First-principles data

When dissociative electron capture by gaseous SbCl2(SH) to give SbCl(SH)⁻ and atomic chlorine is calculated with CCSD(T)//ωB97X-D3(BJ) (remark: not checked against measurements), the thermochemical threshold energy at 0 K is 1.41 eV.
When Ta5As4 (space group I4/m) (r2SCAN structure) is calculated with r2SCAN + Boltzmann transport with a constant mean free path (remark: this method missed its lab check; so anisotropic that a polycrystal's value can lie far from the mean), the apparent carrier density from the size of the mean Hall coefficient at 295 K is 0.781 ×10²² cm⁻³ and the Hall mobility at 295 K per nm of mean free path is 2.62 cm²/(V s).
We ran RPBE on H2Se adsorbed on bare NiSi(010), in the setting Pnma, whose b is the shortest axis (coverage 0.89 per nm², intact) (remark: the thin slab distorts; the surface is metastable, as it has a lower form; at best metastable, as a reacted form is lower in r2SCAN+rVV10) and found that its shortest bond from adsorbate Se to surface Ni is 2.49 Å.
We ran ωB97M-V/SMD//B3LYP-D4 with 12 explicit outer waters on the aqueous equilibrium [SnF3(OH)(H2O)2] ⇌ [SnF3(OH)2(H2O)]⁻ + H⁺ (remark: this method missed its lab check; the method's mean absolute error on like measurements is 1.6 log units) and found that its pKa at 25 °C is 3.9 and its standard Gibbs energy of reaction at 25 °C is 22.1 kJ/mol.
When polar orthorhombic (Pca21) ZrO2 with 12.5% Ce on the cation sites, the dopants filling adjacent cation planes in turn, normal to the b axis (stress-free, Zr28Ce4O64 cell, single domain, axis 1 the long one and 3 along the polarization as counted from fluorite) is calculated with PBEsol (remark: not checked against measurements), the piezoelectric constant e33 is -1.73 C/m², the piezoelectric constant e31 is -1.10 C/m², the piezoelectric constant e32 is -1.50 C/m², the piezoelectric constant e15 is -0.15 C/m² and the piezoelectric constant e24 is 0.79 C/m².
When the reaction NH2* → NH* + H* on Si-terminated NiSi2(111) is calculated with harmonic transition-state theory on optB88-vdW//rev-vdW-DF2 (remark: the same calculation in rev-vdW-DF2 missed its lab check on barriers), the log10 of the forward rate constant in s⁻¹ (200 °C) is -3.8, the log10 of the forward rate constant in s⁻¹ (300 °C) is -1.1, the log10 of the forward rate constant in s⁻¹ (400 °C) is 0.9 and the log10 of the backward rate constant in s⁻¹ (300 °C, per site at unit coverages) is 6.3.
We ran B2GP-PLYP-D3(BJ)//ωB97X-D3(BJ) on the polar dissociation of an isolated InH(NH3) molecule to In(NH3)⁺ and H⁻ by electron impact (remark: not checked against measurements) and found that its thermochemical threshold energy at 0 K is 6.83 eV.
We ran r2SCAN with HSE06 band edges on Ir incorporated on the Si sublattice in α-Si3N4 (space group P31c) (on the 6c site with 4 N neighbours at a mean 1.74 Å) (remark: spin-orbit coupling matters here, and is left out; less sure for a partly filled d or f shell; an unsure finite-size correction; the host's gap may be too narrow) and found that its transition level above valence band (-3/-4) is 5.01 eV, its transition level below conduction band (-3/-4) is 1.12 eV, its transition level above valence band (-4/-5) is 5.59 eV and its transition level below conduction band (-4/-5) is 0.54 eV.
When the isolated neutral N–Zr diatomic system (lowest electronic state found, classical scattering by the repulsive part of the potential, by centre-of-mass energy) is calculated with scalar-relativistic LDA (remark: not checked against measurements), the momentum-transfer cross section (at 100 eV) is 2.46 Å², the momentum-transfer cross section (at 300 eV) is 1.52 Å², the momentum-transfer cross section (at 1000 eV) is 0.726 Å² and the momentum-transfer cross section (at 3000 eV) is 0.321 Å².
When the gas-phase reaction BH2OH → BH2O + H is calculated with RPBE//PBE0-D3(BJ) (remark: not checked against measurements), the reaction enthalpy at 298 K is 371.9 kJ/mol.
When the gas-phase reaction SiF4 → SiF3 + F is calculated with optB88-vdW//PBE0-D3(BJ), the reaction enthalpy at 298 K is 669.8 kJ/mol.
When a complex of N incorporated on the O sublattice and Sn incorporated on the Ga sublattice in InGaZnO4 (space group P2/m) (Ga and Zn ordered in rows, charge +1, spin 1/2, on the O site with 2 Ga and 2 Zn at a mean 2.03 Å, about C1 symmetry, nucleus: N with 1 Ga at 1.92 Å, 1 Zn at 1.98 Å and 1 Sn at 2.03 Å, part of the defect and with the most spin) is calculated with HSE06, the net p spin on the atom (in its PAW sphere) is 0.545 electrons.
When the gas-phase protolysis SiHCl3 + (CH3)2NNH2 → SiCl3NHN(CH3)2 + H2 is calculated with transition-state theory with Eckart tunneling on CCSD(T)//ωB97X-D3(BJ) (remark: the same calculation in ωB97M-V missed its lab check on rates), the log10 of the rate constant in cm³ molecule⁻¹ s⁻¹ (100 °C, high-pressure limit) is -36.5, the log10 of the rate constant in cm³ molecule⁻¹ s⁻¹ (200 °C, high-pressure limit) is -32.3, the log10 of the rate constant in cm³ molecule⁻¹ s⁻¹ (300 °C, high-pressure limit) is -29.4 and the log10 of the rate constant in cm³ molecule⁻¹ s⁻¹ (400 °C, high-pressure limit) is -27.3.
When the gas-phase reaction IrCl(PF3)2 + NH3 → Ir(NH2)(PF3)2 + HCl is calculated with ωB97M(2)//PBE0-D3(BJ) (remark: not checked against measurements; the saddle lies below the separated products; the barrier from the reactants' complex may be much higher), the activation enthalpy at 298 K (one step, from separated reactants) is 52.5 kJ/mol.
We ran r2SCAN-D4//ωB97X-D3(BJ) on the gas-phase ion-pair formation e⁻ + Mo(NtBu)(NMe2)2 → Mo(NMe2)2⁻ + NtBu⁺ (rearranged) + e⁻ (remark: not checked against measurements; the double hybrid and the other functionals disagree; a ground state's spin is unsure) and found that its thermochemical threshold energy at 0 K is 10.09 eV.
When the reaction NH2* → NH* + H* (decomposition of an adsorbed fragment; the group's H moves to a surface Si atom that is two bonds from its site) at two neighbouring atoms of a step's edge (Si-NH2 and bare Si) on otherwise H-covered 4H-SiC(000-1) with bilayer steps (2.62 nm² cell) is calculated with RPBE//r2SCAN+rVV10 (remark: r2SCAN+rVV10 missed its lab check on barriers), the activation barrier is 1.65 eV and the reverse barrier is 0.68 eV.